compound, space group, functional, average electron effective mass [m_0]
Ca3ZnN2O, P4/mmm, revTPSS, 1.03